## single Na atom on suspended h-BN monolayer containing one Stone-Wales (5-7-7-5) defect, relaxed adsorption configuration, approached from below
r2SCAN+rVV10 results
remark: this method missed its lab check; the atom heals the defect
height above the mid-plane of the sheet: -3.63 Å

## one Ne atom on free-standing monolayer 1T-HfS2 with one S vacancy in the upper face, at the transition state for permeation
r2SCAN+rVV10 results
height above the sheet's mid-plane: -1.09 Å
radial distance from the surface normal through the defect centre: 0.00 Å
Ne Bader charge: -0.11 e
nearest-neighbor distance from guest Ne to sheet S: 2.42 Å
nearest-neighbor distance from guest Ne to sheet Hf: 2.58 Å
guest-induced pore widening (mean lateral shift of the nearest atoms away from the guest): 0.02 Å

## one Ir atom on free-standing monolayer 1H-WS2 with O in place of one S of the upper face, where it lands from below
r2SCAN+rVV10 results
remark: this method missed its lab check
height above the mid-plane of the sheet: -2.67 Å

## isolated Co atom on defective free-standing ML 1T-ZrS2 (one V_S, upper S sublayer), relaxed adsorption configuration, approached from below
r2SCAN+rVV10 results
remark: this method missed its lab check
height above the mid-plane of the sheet: -1.36 Å